Relaxed structures from a DFT study of Zr at the coincidence interface of Rh(111) with Ti-terminated TiN(111)

They can include metastable forms and reference structures, such as a clean host or a free molecule. Learned potentials proposed many of the starting structures, and made any amorphous part.

A slab (N39Rh95Ti52Zr, net moment 8.5 μB), relaxed in r2SCAN with the first 42 atoms held:
187
Lattice="10.7495 0 0 -5.3747 9.3093 0 0 0 33.36" pbc="T T F"
N -0.822 3.368 12.535
N 2.042 4.051 12.544
N -2.903 5.515 12.544
N -0.008 6.21 12.513
N 2.861 6.926 12.535
N -2.062 8.337 12.535
N 0.837 9.066 12.544
N 9.095 0.505 12.559
N 1.25 1.18 12.559
N 4.157 1.887 12.59
N 7.029 2.67 12.59
N 4.915 4.766 12.59
N 5.756 7.637 12.559
Ti 10.742 0.004 13.714
Ti 2.906 0.68 13.732
Ti 5.868 1.401 13.734
Ti 8.7 2.19 13.732
Ti 0.792 2.842 13.739
Ti 3.639 3.526 13.734
Ti 6.594 4.394 13.734
Ti -1.244 5.057 13.727
Ti 1.609 5.716 13.727
Ti 4.495 6.453 13.732
Ti -3.324 7.202 13.739
Ti -0.388 7.858 13.727
Ti 2.509 8.586 13.739
Rh -0.04 1.537 15.825
Rh -0.008 6.21 15.833
Rh 4.056 8.519 15.825
Rh -4.039 8.576 15.825
Rh 8.003 1.464 15.874
Rh 2.625 1.646 15.874
Rh -1.332 3.81 15.857
Rh 1.386 3.95 15.861
Rh -2.662 6.133 15.861
Rh 5.472 6.212 15.874
Rh 2.733 6.264 15.857
Rh 1.253 8.548 15.861
Rh -1.425 8.557 15.857
Rh 5.28 1.582 15.988
Rh 6.731 3.795 15.988
Rh 4.089 3.945 15.988
Ti 10.741 0.005 6.5
Ti 2.886 0.721 6.504
Ti 5.779 1.438 6.508
Ti 8.673 2.153 6.504
Ti 0.819 2.868 6.503
Ti 3.713 3.585 6.508
Ti 6.606 4.3 6.508
Ti -1.249 5.016 6.503
Ti 1.647 5.734 6.503
Ti 4.54 6.449 6.504
Ti -3.317 7.165 6.503
Ti -0.423 7.883 6.503
Ti 2.472 8.599 6.503
N 4.54 0.244 7.633
N 7.434 0.962 7.633
N -0.42 1.676 7.63
N 2.475 2.39 7.633
N 5.367 3.107 7.636
N 8.26 3.824 7.633
N 0.407 4.538 7.629
N 3.3 5.255 7.633
N 6.191 5.971 7.633
N -1.664 6.688 7.629
N 1.233 7.406 7.629
N 4.125 8.121 7.63
N -3.729 8.835 7.63
Ti 9.088 0.485 8.842
Ti 1.235 1.196 8.842
Ti -0.837 3.348 8.843
Ti 2.059 4.058 8.843
Ti -2.905 5.497 8.843
Ti -0.008 6.211 8.838
Ti 2.886 6.924 8.843
Ti 5.778 7.642 8.842
Ti -2.073 8.36 8.843
Ti 0.823 9.077 8.843
Ti 4.13 1.913 8.851
Ti 7.02 2.633 8.851
Ti 4.951 4.776 8.851
N 10.742 0.004 10.096
N 2.889 0.716 10.098
N 5.783 1.44 10.106
N 8.677 2.158 10.098
N 0.825 2.866 10.093
N 3.715 3.581 10.106
N 6.603 4.301 10.106
N -1.249 5.017 10.089
N 1.646 5.733 10.088
N 4.534 6.449 10.098
N -3.321 7.162 10.093
N -0.421 7.882 10.089
N 2.472 8.604 10.093
Ti -0.411 1.68 11.343
Ti 4.117 8.126 11.342
Ti -3.729 8.825 11.343
Ti 4.551 0.238 11.36
Ti 7.446 0.971 11.36
Ti 2.477 2.375 11.359
Ti 5.367 3.107 11.387
Ti 8.26 3.836 11.36
Ti 0.413 4.539 11.352
Ti 3.289 5.249 11.361
Ti 6.178 5.977 11.359
Ti -1.665 6.681 11.351
Ti 1.229 7.411 11.352
Rh 1.328 0.795 18.113
Rh 6.672 0.759 18.148
Rh 9.39 0.765 18.113
Rh 0.009 3.121 18.118
Rh 2.683 3.151 18.147
Rh -1.33 5.418 18.136
Rh 6.751 5.412 18.147
Rh -2.69 7.741 18.118
Rh -0.034 7.753 18.136
Rh 2.66 7.769 18.117
Rh 5.386 7.762 18.113
Rh 3.982 0.774 18.154
Rh 5.37 3.107 18.19
Rh 8.08 3.075 18.154
Rh 1.34 5.461 18.153
Rh 4.041 5.474 18.154
Rh 2.665 0 20.32
Rh 5.348 0.007 20.331
Rh 8.054 0.01 20.317
Rh 10.744 0.004 20.309
Rh 1.341 2.33 20.315
Rh 4.019 2.332 20.34
Rh 6.713 2.323 20.35
Rh 9.408 2.317 20.32
Rh 8.062 4.643 20.331
Rh 0.003 4.655 20.323
Rh 2.69 4.675 20.332
Rh 5.38 4.663 20.34
Rh -1.361 6.981 20.32
Rh 1.334 6.998 20.323
Rh 4.031 7.003 20.317
Rh 6.712 6.983 20.318
Rh -0.006 1.554 22.527
Rh 2.683 1.554 22.53
Rh 5.372 1.556 22.544
Rh 8.058 1.556 22.54
Rh -1.333 3.887 22.496
Rh 1.34 3.882 22.519
Rh 4.015 3.892 22.506
Rh 6.717 3.878 22.544
Rh -2.693 6.206 22.525
Rh -0.006 6.211 22.515
Rh 2.684 6.216 22.52
Rh 5.372 6.212 22.53
Rh -4.038 8.537 22.53
Rh -1.349 8.539 22.526
Rh 1.339 8.527 22.496
Rh 4.026 8.543 22.527
Rh 1.337 0.785 24.711
Rh 4.035 0.787 24.715
Rh 9.389 0.787 24.719
Rh -0.01 3.115 24.688
Rh 2.684 3.116 24.689
Rh -1.344 5.426 24.686
Rh 1.337 5.436 24.708
Rh 4.019 5.429 24.689
Rh 6.712 5.421 24.714
Rh -2.69 7.758 24.707
Rh 0.001 7.761 24.686
Rh 2.671 7.764 24.688
Rh 5.363 7.761 24.711
Rh 6.713 0.793 24.755
Rh 5.381 3.101 24.757
Rh 8.046 3.1 24.754
Rh -0.009 4.654 26.85
Rh 0.001 0.002 26.866
Rh 2.682 0.002 26.863
Rh -1.298 2.313 26.871
Rh 1.342 2.336 26.876
Rh 3.983 2.312 26.872
Rh -2.683 4.708 26.87
Rh 2.693 4.656 26.851
Rh 5.366 4.711 26.87
Rh -4.035 6.99 26.863
Rh -1.343 6.983 26.871
Rh 1.341 6.995 26.85
Rh 4.023 6.984 26.876
Rh -0.043 9.282 26.869
Rh 2.723 9.284 26.871
Zr 6.716 2.332 27.096

A slab (N39Rh96Ti52Zr, net moment 10.8 μB), relaxed in r2SCAN with the first 42 atoms held:
188
Lattice="10.7495 0 0 -5.3747 9.3093 0 0 0 33.36" pbc="T T F"
N -0.822 3.368 12.535
N 2.042 4.051 12.544
N -2.903 5.515 12.544
N -0.008 6.21 12.513
N 2.861 6.926 12.535
N -2.062 8.337 12.535
N 0.837 9.066 12.544
N 9.095 0.505 12.559
N 1.25 1.18 12.559
N 4.157 1.887 12.59
N 7.029 2.67 12.59
N 4.915 4.766 12.59
N 5.756 7.637 12.559
Ti 10.742 0.004 13.714
Ti 2.906 0.68 13.732
Ti 5.868 1.401 13.734
Ti 8.7 2.19 13.732
Ti 0.792 2.842 13.739
Ti 3.639 3.526 13.734
Ti 6.594 4.394 13.734
Ti -1.244 5.057 13.727
Ti 1.609 5.716 13.727
Ti 4.495 6.453 13.732
Ti -3.324 7.202 13.739
Ti -0.388 7.858 13.727
Ti 2.509 8.586 13.739
Rh -0.04 1.537 15.825
Rh -0.008 6.21 15.833
Rh 4.056 8.519 15.825
Rh -4.039 8.576 15.825
Rh 8.003 1.464 15.874
Rh 2.625 1.646 15.874
Rh -1.332 3.81 15.857
Rh 1.386 3.95 15.861
Rh -2.662 6.133 15.861
Rh 5.472 6.212 15.874
Rh 2.733 6.264 15.857
Rh 1.253 8.548 15.861
Rh -1.425 8.557 15.857
Rh 5.28 1.582 15.988
Rh 6.731 3.795 15.988
Rh 4.089 3.945 15.988
Zr 4.132 1.921 4.349
Ti 0.006 0.007 6.488
Ti 2.913 0.746 6.53
Ti 5.746 1.449 6.535
Ti 8.67 2.149 6.495
Ti 0.861 2.856 6.485
Ti 3.721 3.55 6.535
Ti 6.576 4.271 6.49
Ti -1.249 5.016 6.491
Ti 1.653 5.732 6.494
Ti 4.536 6.437 6.493
Ti -3.317 7.17 6.494
Ti -0.434 7.923 6.485
Ti 2.465 8.61 6.491
N 7.454 0.96 7.635
N -0.415 1.681 7.611
N 8.258 3.824 7.615
N 0.407 4.537 7.61
N 3.293 5.273 7.635
N 6.194 5.965 7.614
N -1.661 6.69 7.611
N 1.228 7.407 7.611
N 4.126 8.121 7.612
N -3.74 8.82 7.632
N 4.541 0.246 7.677
N 2.479 2.389 7.678
N 5.366 3.107 7.681
Ti 9.101 0.484 8.834
Ti 1.226 1.189 8.843
Ti -0.832 3.348 8.827
Ti 2.053 4.072 8.843
Ti -2.907 5.494 8.827
Ti -0.009 6.214 8.823
Ti 2.881 6.935 8.835
Ti 5.773 7.632 8.834
Ti -2.081 8.348 8.844
Ti 0.835 9.074 8.844
Ti 4.131 1.914 8.91
Ti 7.035 2.632 8.852
Ti 4.949 4.788 8.853
N 10.742 0 10.096
N 2.885 0.71 10.108
N 5.791 1.439 10.116
N 8.684 2.158 10.095
N 0.825 2.867 10.09
N 3.712 3.588 10.116
N 6.604 4.301 10.103
N -1.249 5.017 10.08
N 1.643 5.739 10.086
N 4.531 6.451 10.098
N -3.324 7.156 10.09
N -0.421 7.882 10.086
N 2.477 8.607 10.093
Ti -0.413 1.683 11.341
Ti 0.412 4.54 11.349
Ti -1.664 6.679 11.349
Ti 4.118 8.126 11.339
Ti -3.728 8.827 11.339
Ti 4.552 0.234 11.365
Ti 7.445 0.97 11.356
Ti 2.474 2.377 11.364
Ti 5.37 3.109 11.391
Ti 8.262 3.837 11.358
Ti 3.291 5.248 11.357
Ti 6.18 5.977 11.358
Ti 1.228 7.408 11.35
Rh 1.329 0.796 18.114
Rh 6.672 0.759 18.148
Rh 9.39 0.765 18.114
Rh 0.009 3.123 18.119
Rh 2.682 3.153 18.148
Rh -1.328 5.418 18.137
Rh 6.751 5.411 18.149
Rh 1.34 5.462 18.137
Rh -2.689 7.74 18.119
Rh -0.032 7.752 18.137
Rh 2.659 7.769 18.119
Rh 5.386 7.762 18.114
Rh 3.984 0.775 18.155
Rh 5.368 3.108 18.191
Rh 8.081 3.075 18.154
Rh 4.04 5.473 18.155
Rh 2.666 0 20.32
Rh 5.35 0.003 20.332
Rh 8.053 0.006 20.318
Rh 10.743 0.004 20.309
Rh -1.338 2.32 20.32
Rh 1.341 2.333 20.318
Rh 4.016 2.335 20.34
Rh 6.713 2.322 20.34
Rh 8.067 4.643 20.332
Rh 0.004 4.656 20.323
Rh 2.689 4.676 20.331
Rh 5.376 4.664 20.34
Rh -1.357 6.979 20.323
Rh 1.335 6.997 20.323
Rh 4.029 7.002 20.32
Rh 6.712 6.982 20.318
Rh -0.002 1.553 22.526
Rh 2.679 1.553 22.529
Rh 5.369 1.554 22.532
Rh 8.063 1.553 22.529
Rh -1.343 3.881 22.524
Rh 1.34 3.884 22.523
Rh 4.026 3.885 22.532
Rh 6.718 3.882 22.532
Rh -2.691 6.21 22.524
Rh -0.004 6.21 22.52
Rh 2.683 6.215 22.524
Rh 5.371 6.216 22.529
Rh -4.038 8.537 22.526
Rh -1.352 8.535 22.524
Rh 1.339 8.538 22.523
Rh 4.028 8.54 22.526
Rh 1.337 0.779 24.71
Rh 4.023 0.779 24.706
Rh 6.712 0.779 24.705
Rh 9.401 0.78 24.709
Rh -0.004 3.107 24.705
Rh 2.681 3.107 24.705
Rh 5.369 3.108 24.707
Rh 8.058 3.106 24.706
Rh -1.349 5.433 24.703
Rh 1.338 5.436 24.703
Rh 4.025 5.437 24.706
Rh 6.713 5.435 24.705
Rh -2.695 7.761 24.706
Rh -0.008 7.761 24.703
Rh 2.68 7.764 24.705
Rh 5.368 7.763 24.71
Rh -0.002 0.004 26.864
Rh 2.686 0.002 26.862
Rh 5.372 0.004 26.859
Rh 8.059 0.006 26.862
Rh -1.344 2.333 26.861
Rh 1.344 2.331 26.862
Rh 4.03 2.33 26.861
Rh 6.717 2.332 26.861
Rh -2.689 4.658 26.859
Rh 0 4.659 26.858
Rh 2.686 4.659 26.859
Rh 5.372 4.659 26.861
Rh -1.346 6.985 26.858
Rh 1.341 6.987 26.858
Rh 4.028 6.987 26.862
Rh 6.715 6.985 26.861

A slab (N39Rh96Ti52Zr, net moment 6.6 μB), relaxed in r2SCAN with the first 42 atoms held:
188
Lattice="10.7495 0 0 -5.3747 9.3093 0 0 0 33.36" pbc="T T F"
N -0.822 3.368 12.535
N 2.042 4.051 12.544
N -2.903 5.515 12.544
N -0.008 6.21 12.513
N 2.861 6.926 12.535
N -2.062 8.337 12.535
N 0.837 9.066 12.544
N 9.095 0.505 12.559
N 1.25 1.18 12.559
N 4.157 1.887 12.59
N 7.029 2.67 12.59
N 4.915 4.766 12.59
N 5.756 7.637 12.559
Ti 10.742 0.004 13.714
Ti 2.906 0.68 13.732
Ti 5.868 1.401 13.734
Ti 8.7 2.19 13.732
Ti 0.792 2.842 13.739
Ti 3.639 3.526 13.734
Ti 6.594 4.394 13.734
Ti -1.244 5.057 13.727
Ti 1.609 5.716 13.727
Ti 4.495 6.453 13.732
Ti -3.324 7.202 13.739
Ti -0.388 7.858 13.727
Ti 2.509 8.586 13.739
Rh -0.04 1.537 15.825
Rh -0.008 6.21 15.833
Rh 4.056 8.519 15.825
Rh -4.039 8.576 15.825
Rh 8.003 1.464 15.874
Rh 2.625 1.646 15.874
Rh -1.332 3.81 15.857
Rh 1.386 3.95 15.861
Rh -2.662 6.133 15.861
Rh 5.472 6.212 15.874
Rh 2.733 6.264 15.857
Rh 1.253 8.548 15.861
Rh -1.425 8.557 15.857
Rh 5.28 1.582 15.988
Rh 6.731 3.795 15.988
Rh 4.089 3.945 15.988
Zr 4.133 1.921 4.351
Ti 0.009 0.008 6.487
Ti 2.912 0.747 6.539
Ti 5.745 1.448 6.543
Ti 8.669 2.151 6.493
Ti 0.863 2.858 6.478
Ti 3.722 3.55 6.544
Ti 6.576 4.268 6.483
Ti -1.25 5.016 6.484
Ti 1.65 5.731 6.492
Ti 4.534 6.433 6.492
Ti -3.316 7.169 6.492
Ti -0.436 7.926 6.479
Ti 2.462 8.613 6.49
N 7.453 0.961 7.632
N -0.415 1.681 7.609
N 8.258 3.825 7.613
N 0.406 4.537 7.609
N 3.292 5.272 7.633
N 6.193 5.965 7.612
N -1.661 6.689 7.609
N 1.227 7.407 7.608
N 4.126 8.121 7.608
N -3.74 8.819 7.629
N 4.54 0.246 7.68
N 2.477 2.389 7.681
N 5.366 3.106 7.684
Ti 9.097 0.483 8.833
Ti 1.226 1.189 8.845
Ti -0.831 3.347 8.825
Ti 2.053 4.072 8.845
Ti -2.908 5.493 8.825
Ti -0.01 6.216 8.821
Ti 2.883 6.932 8.834
Ti 5.773 7.636 8.833
Ti -2.082 8.348 8.846
Ti 0.834 9.074 8.846
Ti 4.131 1.914 8.91
Ti 7.035 2.632 8.854
Ti 4.949 4.788 8.855
N 10.741 0 10.095
N 2.884 0.709 10.108
N 5.791 1.439 10.116
N 8.684 2.158 10.095
N 0.824 2.867 10.09
N 3.712 3.589 10.116
N 6.604 4.301 10.102
N -1.249 5.017 10.078
N 1.643 5.739 10.085
N 4.531 6.452 10.097
N -3.325 7.155 10.09
N -0.422 7.881 10.085
N 2.476 8.606 10.092
Ti -0.414 1.682 11.34
Ti 0.411 4.54 11.348
Ti -1.664 6.679 11.348
Ti 1.228 7.408 11.349
Ti 4.117 8.126 11.338
Ti -3.729 8.827 11.341
Ti 4.551 0.234 11.365
Ti 7.445 0.97 11.357
Ti 2.473 2.377 11.364
Ti 5.37 3.11 11.392
Ti 8.261 3.837 11.357
Ti 3.29 5.248 11.358
Ti 6.18 5.977 11.357
Rh 1.329 0.796 18.114
Rh 6.672 0.759 18.148
Rh 9.39 0.765 18.114
Rh 0.009 3.123 18.119
Rh 2.682 3.153 18.148
Rh -1.328 5.418 18.137
Rh 6.751 5.411 18.149
Rh 1.34 5.462 18.137
Rh -2.689 7.741 18.119
Rh -0.032 7.752 18.137
Rh 2.659 7.769 18.119
Rh 5.386 7.762 18.114
Rh 3.984 0.775 18.155
Rh 5.368 3.108 18.191
Rh 8.081 3.075 18.154
Rh 4.04 5.473 18.155
Rh 2.666 0 20.321
Rh 5.35 0.003 20.332
Rh 8.053 0.007 20.318
Rh 10.743 0.005 20.309
Rh -1.338 2.321 20.32
Rh 1.341 2.333 20.318
Rh 4.016 2.336 20.34
Rh 6.713 2.323 20.34
Rh 8.067 4.644 20.332
Rh 0.004 4.656 20.323
Rh 2.689 4.676 20.331
Rh 5.376 4.665 20.34
Rh -1.357 6.979 20.323
Rh 1.335 6.997 20.323
Rh 4.029 7.003 20.32
Rh 6.712 6.983 20.318
Rh -0.002 1.554 22.526
Rh 2.679 1.553 22.529
Rh 5.369 1.554 22.532
Rh 8.063 1.553 22.529
Rh -1.343 3.881 22.524
Rh 1.34 3.884 22.523
Rh 4.026 3.886 22.532
Rh 6.717 3.883 22.532
Rh -2.691 6.21 22.524
Rh -0.004 6.211 22.52
Rh 2.683 6.216 22.524
Rh 5.371 6.216 22.529
Rh -4.038 8.537 22.526
Rh -1.352 8.536 22.524
Rh 1.339 8.538 22.523
Rh 4.028 8.541 22.526
Rh 1.337 0.779 24.71
Rh 4.023 0.779 24.706
Rh 6.712 0.78 24.705
Rh 9.401 0.78 24.709
Rh -0.004 3.107 24.706
Rh 2.68 3.108 24.705
Rh 5.369 3.108 24.707
Rh 8.058 3.107 24.706
Rh -1.349 5.434 24.703
Rh 1.338 5.437 24.703
Rh 4.025 5.437 24.706
Rh 6.713 5.436 24.705
Rh -2.695 7.761 24.706
Rh -0.008 7.762 24.703
Rh 2.68 7.764 24.705
Rh 5.368 7.764 24.71
Rh -0.002 0.005 26.864
Rh 2.686 0.003 26.862
Rh 5.372 0.004 26.859
Rh 8.059 0.006 26.862
Rh -1.344 2.333 26.861
Rh 1.344 2.332 26.862
Rh 4.03 2.331 26.861
Rh 6.717 2.332 26.861
Rh -2.689 4.659 26.859
Rh -0.001 4.66 26.858
Rh 2.686 4.66 26.859
Rh 5.372 4.659 26.861
Rh -1.346 6.985 26.858
Rh 1.341 6.987 26.858
Rh 4.028 6.987 26.862
Rh 6.715 6.985 26.862
